Calculated properties

- Si₀.₅Ge₀.₅(100)(2×1) with one H per dimer atom, etch step (*Ge)2GeF2 + HF(g) + H2O(g) → (*Ge)GeF3 + *GeH + H2O(g) (HF breaking the Ge-Ge back bond, with H2O as the proton's relay; once the site has reacted with 1 HF), A = 1.22 nm² per surface cell: transition-state theory on rev-vdW-DF2//r2SCAN+rVV10 (remark: r2SCAN+rVV10 missed its lab check on barriers; one random arrangement of the alloy) log10(k/s⁻¹) from the adsorbed state at 25 °C -14.0, log10(k/s⁻¹) from the adsorbed state at 250 °C -2.8, log10(k/s⁻¹) from the adsorbed state at 600 °C 3.1
- Si(100)-(2×1), with one NH2 and one H on each dimer, and every NH2 on the same side of the row, reaction N-H* + AlMe2(OiPr) → N-AlMe(OiPr)* + CH4 (first ligand exchange), 1.18 nm² cell: transition-state theory on HSE06-D3(BJ)//r2SCAN+rVV10 with a ωB97M-V cluster correction (remark: r2SCAN+rVV10 missed its lab check on barriers) log10(k/s⁻¹) from the adsorbed state at 100 °C -3.4, log10(k/s⁻¹) from the adsorbed state at 200 °C 0.0, log10(k/s⁻¹) from the adsorbed state at 300 °C 2.3, log10(k/s⁻¹) from the adsorbed state at 400 °C 3.9
- amorphous SiO₂ with a surface OH concentration of 4.1 × 10¹⁴ cm⁻², etch step (*O)3SiF + HF(g) + iPrOH(g) → (*O)2SiF2 + *OH + CH3(CH(CH3)(OH))(g) (HF breaking the Si-O back bond, with iPrOH as the proton's relay), reacting Si: initial d(Si-F) = 1.58 Å, d(Si-O) = 1.60, 1.61, 1.63 Å, 1.61 Å bond broken, 1.45 nm² supercell: transition-state theory on HSE06-D3(BJ)//r2SCAN+rVV10 with a CCSD(T) cluster correction (remark: r2SCAN+rVV10 missed its lab check on barriers; one patch of a glass that a learned potential made; one site of one small amorphous model; the reference surface relaxed to a lower form; the surface is metastable, as it has a lower form) log10(k/s⁻¹) for barrier crossing from the adsorbed state at 25 °C -5.0, log10(k/s⁻¹) for barrier crossing from the adsorbed state at 250 °C 2.3, log10(k/s⁻¹) for barrier crossing from the adsorbed state at 600 °C 6.2